| formula | space group | system | experiment | method | remark | result |
|---|---|---|---|---|---|---|
| trigonal calcium magnesium platinum phosphide CaMgPt₂P₂ | P-3m1 | (101) surface | - | r2SCAN meta-GGA | - | vacuum work function 3.86 eV |
| tetragonal ZnGa₂SiAs₄ | I-42m | (110) surface | - | HSE06, as a correction to r²SCAN+rVV10 | - | HSE06 depth of the valence band maximum below the vacuum level 5.38 eV; HSE06 electron affinity of the most stable surface 3.66 eV |
| half-Heusler ZrPtSn | - | - | - | r²SCAN+rVV10 | - | atomic volume 21.4 A^3/atom |
| tetragonal copper aluminum telluride (CuAlTe₂) | I-42d | - | - | r²SCANh | - | atomic volume 27.4 A^3/atom |
| orthorhombic lithium orthozirconate (Li₄ZrO₄) | Cmcm | - | Li4ZrO4 (monoclinic, Cc): density 3.86 g/cm³ | r²SCAN+rVV10 | - | mass density 3.23 g/cm³; energy above the lowest-energy combination of other phases 64 meV per atom; atomisation energy per atom 5.26 eV per atom |
| hexagonal SmPt₄Al₆ intermetallic | P-6m2 | - | - | r2SCAN meta-GGA | 4f moments left out | net magnetic moment μ 0.00 μ_B/atom |
| hexagonal Ta₂SiC | P6₃/mmc | (20-21) surface | - | r2SCAN meta-GGA | - | surface formation energy 2.25 J/m^2 |
| tetragonal neodymium cobalt germanide NdCo₂Ge₂ | I4/mmm | (001) surface | - | RPBE | on the Nd side of (001), C next to Ge and Nd, O to Nd | RPBE energy barrier for CO₂ dissociation from the molecularly adsorbed state 1.32 eV |
| MnCoP | Pnma | double counting: fixed, kelvin: 600 | - | r²SCAN+DMFT at 600 K with a fixed double counting | - | relative DMFT spectral weight of the magnetic ions at the poorer gap edge (taken as 0 for no gap or a gap set by a wide band) 0.00 % |
| NiPd2Te2 | P63/mmc | - | - | r²SCAN+rVV10 | - | heat of formation -0.02 eV per atom |
| orthorhombic Ta₅Ga₂Sn intermetallic | Fmmm | (001) surface | - | the study of adsorption in HSE06+D4 (starting from r²SCAN's structures) | - | HSE06+D4 adsorption energy of hydrogen -1.24 eV; adsorption energy E_ads of OH calculated using HSE06 with the D4 dispersion correction -2.09 eV; HSE06-D4 adsorption energy of H relative to that of OH 0.86 eV |
| TlSe-type thallium indium telluride | - | neutral Tl-site vacancy (VTl) | - | r²SCAN+rVV10 | - | net magnetic moment of the vacancy supercell relative to the pristine supercell 0.00 Bohr magnetons |
| orthorhombic zirconium tantalum carbide ZrTa₃C₄ | Cmmm | - | - | r2SCAN meta-GGA | - | bulk elastic modulus 312 GPa |
| HfTiC2 | R-3m | - | - | r2SCAN meta-GGA | - | atomic volume 11.3 A^3/atom |
| cubic magnesium zinc germanide MgZnGe | F-43m | - | - | HSE06 hybrid DFT | - | computed bandgap energy 0.00 eV |
| rhombohedral hafnium zirconium carbide Hf₃ZrC₂ | R-3m | - | - | r2SCAN meta-GGA | - | surface energy of the most stable facet and termination in the C-rich limit 1.79 J/m^2; work function of the most stable termination of the lowest-energy surface in the C-rich limit 4.58 eV |